First-principles data

DFT-r2SCAN gives AgZn3 (space group Pmmn) a spectral width of the hyperbolic regime of 0.00 eV and an average interband ε₂ between 800 and 2500 nm of 19.

DFT-r2SCAN gives Pt2AuAl (space group P4/mmm) a spectral width of the hyperbolic regime of 0.00 eV and an average interband ε₂ between 800 and 2500 nm of 22.

DFT-r2SCAN predicts that Ba2RhIr3Sn4 (space group P-4m2) has a spectral width of the hyperbolic regime of 0.00 eV and an average interband ε₂ between 800 and 2500 nm of 39.

DFT-r2SCAN predicts that AlTiPd2 (space group P4/mmm, no. 123) has a spectral width of the hyperbolic regime of 0.00 eV and an average interband ε₂ between 800 and 2500 nm of 32.

DFT-r2SCAN predicts that HfNiAl2 (space group P4/mmm) has a spectral width of the hyperbolic regime of 0.00 eV and an average interband ε₂ between 800 and 2500 nm of 32.

r2SCAN+rVV10 gives Bi4AgRhLa2 (space group P-4m2, no. 115) a spectral width of the hyperbolic regime of 0.00 eV and an average interband ε₂ between 800 and 2500 nm of 36.

DFT-r2SCAN predicts that TaSrO3 (space group Imma, no. 74) has a spectral width of the hyperbolic regime of 0.00 eV and an average interband ε₂ between 800 and 2500 nm of 0.18.

DFT-r2SCAN gives AlAg2Ca3 (space group P4/mmm, no. 123) a spectral width of the hyperbolic regime of 0.00 eV and an average interband ε₂ between 800 and 2500 nm of 22.